DFT results

According to HSE, interstitial N in MgZnO2 (Pmc21) (an ordered alloy) has a N–O nearest-neighbour bond length for charge +3 of 1.23 Å, a N–O nearest-neighbour bond length for charge +1 of 1.24 Å, a N–O nearest-neighbour bond length for charge 0 of 1.35 Å and a N–O nearest-neighbour bond length for charge -1 of 1.49 Å.